Calculated properties

amorphous Ga-Zn oxide (Ga:Zn = 1:1), Ga atom (neighbours O at 1.77, 1.84 and 1.88 Å; H at 1.65 Å; nearest metal Zn at 2.66 Å; 1.65 Å from the defect) at an O vacancy holding two H (charge 0; as two H on metals; the missing O was bonded to 2 Ga and 2 Zn; nearest metals Ga at 1.9 Å, Zn at 2.3 Å, Zn at 2.7 Å, Zn at 3.0 Å and Ga at 3.0 Å) by HSE06 on r2SCAN geometries (remark: such values missed their lab check; a learned potential made the glass; the sign means little, as η is near 1) -> nuclear quadrupole coupling constant C_Q of ⁷¹Ga -20.9 MHz, electric field gradient asymmetry parameter 0.89
transition state (TS) of HCl(g) + SiH(NH2)3(g) → H2(g) + SiCl(NH2)3(g), singlet path; second reactant: a molecular model of a hydride on nitride; surface modeled: silicon nitride by ωB97X-D3(BJ) -> forming Si–Cl bond length 2.71 Å, MBO(Si···Cl) for the bond being formed 0.41
amorphous In-Ga-Zn oxide (In:Ga:Zn = 1:4:1), O atom (bonded to 3 Ga; 2.85 Å from the defect) at an O vacancy (charge +2; the missing O was bonded to 3 Ga; nearest metals Ga at 2.0 Å, Ga at 2.1 Å, Ga at 2.2 Å, Ga at 2.9 Å and Ga at 3.5 Å) by LAK on r2SCAN geometries (remark: such values missed their lab check; a learned potential made the glass; includes a lasting rearrangement of the glass) -> electric quadrupole coupling constant C_Q of the O-17 nucleus 4.88 MHz
SiCl3OCH(CH3)2 adsorbed on Si-terminated C49-TiSi2(021) (axes a < c < b) by optB88-vdW//rev-vdW-DF2 (remark: the same calculation in rev-vdW-DF2 missed its lab check on binding energies) -> ΔG_ads (harmonic approximation, 200 °C, 10 Pa) 0.61 eV, ΔG_ads (harmonic approximation, 300 °C, 10 Pa) 0.87 eV, ΔG_ads (harmonic approximation, 400 °C, 10 Pa) 1.12 eV
polar o-HfO2 with 6.25% of the cations replaced by Al and 1.56% of the O sites left vacant as compensation, epitaxially strained to the (001) plane of the polar phase at 0% biaxial strain, in its own lowest-energy orientation, single Hf30Al2O63 SQS by HSE06 on r2SCAN+rVV10 geometries (remark: not checked against measurements) -> highest occupied level relative to that of the polar Pca2_1 film, aligned at the anions 0.00 eV, conduction band edge relative to that of the polar Pca21 film, with levels aligned at the anions 0.00 eV
wurtzite-type AlN with gadolinium substituted on 33.3% of the cation sites, stress-free, Al32Gd16N48 SQS supercell, one configuration by PBEsol -> c-axis longitudinal acoustic velocity with piezoelectric stiffening 6.72 km s⁻¹
isolated He⁰–Tl⁰ atom pair, head-on impact, CM-frame energies, lowest electronic state obtained by scalar-relativistic CCSD(T) (remark: not checked against measurements) -> closest-approach distance at 300 eV 0.4907 Å, closest-approach distance at 1000 eV 0.3106 Å, closest-approach distance at 3000 eV 0.1883 Å
amorphous Si3N4 with 4.3 NH2 and 4.3 NH per nm², HfI4 adsorbed on a full inhibitor layer of acetic acid (bound by AcOH + NH2* → C2H3O2* + NH3; 4.3 per nm²), 1.16 nm² cell, gas at 10 Pa by transition-state theory on ωB97M-V//r2SCAN+rVV10 (remark: not checked against measurements; one patch of a glass that a learned potential made; the slab has a lower form; with estimated vibrations) -> log10 θ_mol,eq (fractional, non-reactive) at 250 °C 0.0
gas-phase electron-impact dissociative ionization ScCl3 + e⁻ → Cl⁺ + ScCl2 + 2e⁻ by PBE0-D3(BJ)//ωB97X-D3(BJ) (remark: not checked against measurements) -> minimum energy thermochemically required for the reaction at 0 K 18.17 eV
amorphous InGaZnO4 of low density (5.53 g/cm³), O atom (bonded to 3 In at 2.09 to 2.16 Å), defect-free, quenched sample 3 by HSE06 on r2SCAN geometries (remark: such values missed their lab check; a learned potential made the glass) -> electric quadrupole coupling constant C_Q of the O-17 nucleus 3.30 MHz
PdSn4 (space group Ccce), r2SCAN-optimized geometry with lattice parameters c < a < b by PBEsol + Boltzmann transport with a constant mean free path (remark: the same calculation in r2SCAN missed its lab check; the mean Hall coefficient's sign depends on the scattering that is assumed) -> ordinary RH (B ∥ a, B → 0, 295 K) -2.58 ×10⁻¹⁰ m³/C, low-field ordinary Hall constant at 295 K for a field applied along the b direction (positive if hole-like) 1.43 ×10⁻¹⁰ m³/C, initial slope dρ_H/dB of the ordinary Hall resistivity at 295 K for B ∥ c (negative if electron-like) -1.49 ×10⁻¹⁰ m³/C, direction-averaged ordinary low-field Hall coefficient RH at 295 K (negative for electrons) -0.881 ×10⁻¹⁰ m³/C
splitting of chemisorbed SiClI into adsorbed SiCl and an iodine adatom on Si-terminated TaSi2(10-12) by harmonic transition-state theory on RPBE//rev-vdW-DF2 (remark: the surface itself rearranges) -> lg(k_rev/s⁻¹) at 300 °C, site-normalised, unit coverages 6.3